First-principles data

r2SCAN meta-GGA run on HfMoN3 (space group Cmcm) finished: ρ = 10.01 g/cm3, cohesive energy of the solid = 6.30 eV atom⁻¹, Fermi-level density of states = 0.314 per eV per atom
r2SCAN+rVV10 run on Ag₂CdSnSe₄ (space group Pc, monoclinic) finished: ρ = 5.74 g/cm3, energy above the lowest-energy combination of other phases = 8 meV/atom, cohesive energy of the solid = 3.13 eV atom⁻¹ [experiment: Ag2CdSnSe4 (orthorhombic, Cmc21): density = 5.821 g/cm³ (X-ray density)]